| compound | system | method | remark | result |
|---|---|---|---|---|
| decomposition of surface-bound NH₂N to surface-bound NH₂ and nitrogen adatom on Mo(321) | - | RPBE//rev-vdW-DF2 | - | activation energy from the adsorbed reactant 0.62 eV |
| the reaction CH3CHCH2* → CH3CHCH* + H* on Ru(10-15) | - | RPBE//rev-vdW-DF2 | - | activation energy from the adsorbed reactant 0.49 eV; transition-state energy relative to the gas-phase reactant -0.45 eV |
| H₂* → 2 H* on EtCp-precovered Ir(111) (1.2 EtCp/nm²) | periodic surface cell of 1.61 square nanometres | RPBE//rev-vdW-DF2 | the saddle is mainly another motion than the bond's breaking | activation energy from the adsorbed reactant 0.27 eV; reverse activation barrier from the separately adsorbed products 0.71 eV; transition-state energy relative to the gas-phase reactant 0.29 eV |
| BO(a) → B(a) + O(a) dissociation step on the Rh(111) facet | - | r2SCAN+rVV10//rev-vdW-DF2 | the same calculation in rev-vdW-DF2 missed its lab check; the slab's lower magnetic state isn't used | activation energy from the adsorbed reactant 2.20 eV |